Formula & Space group & Case & Theory & Remark & Result & lab value \\
\hline
triclinic Rb2ScInI2Br4 & P-1 & - & DFT-HSE06 & doubtful: it includes the strain energy of another functional's geometry & enthalpy of mixing ΔH_mix from the R-3 end members Rb2ScInI6 and Rb2ScInBr6 -5.749 meV/atom & - \\
Na2LiTaS4 & P-42m & +2% uniaxial strain along [100] & DFT-PBEsol & - & calculated energy gap 3.13 eV & - \\
tetragonal Fe6ZnSi & P4/mmm & - & HISS & doubtful: the run may have ended in a false, metastable or unconverged electronic or spin state & minimum optical phonon frequency ω_min at the Γ point (imaginary modes negative) -352.5 1/cm & - \\
rhombohedral Na2AgScCl6 & R-3 & - & MACE-MPA-0 (machine-learned potential) & - & Debye temperature (elastic) 206.0 K & - \\
orthorhombic SiO2 & Ibam & -3.6% equibiaxial strain in (010), other strain components zero & HSE06+BSE & - & lowest direct exciton binding energy 1.036 eV; refractive index at λ = 589 nm from the Bethe–Salpeter equation 1.620 & unstrained SiO2 (amorphous): refractive index 1.45 (infrared); unstrained SiO2 (α-quartz, P3121): exciton binding energy 0.6 eV (single crystal, approximate, absorption edge minus first exciton peak) \\
hexagonal Nb4C2PS & P-6m2 & - & SevenNet-l3i5 (machine-learned potential) & - & compression modulus 174 GPa & - \\
rhombohedral CsYIn2Br6 & R3 & - & DFT-PBEsol & - & compression modulus 13 GPa & - \\
tetragonal Sn3Ge2C & I-4m2 & - & DFT-r2SCAN & - & N(E) within ~0.2 eV of E_F 0.101 states/eV per atom & - \\
tetragonal HfTi2Pt4Sb4 & I-42m & - & DFT-r2SCAN & - & calculated lowest direct band-gap energy E_dir 1.334 eV & - \\
monoclinic MgV2O6 & C2/m & - & DD-RSH-CAM & - & calculated lowest direct band-gap energy E_dir 6.017 eV & - \\
Y4O & Pm-3m & - & LDA (VWN) & - & N(E) within ~0.4 eV of E_F 1.163 states/eV per atom & - \\
InCuSb & F-43m & - & HSE12+SOC & - & calculated energy gap 0.00 eV & - \\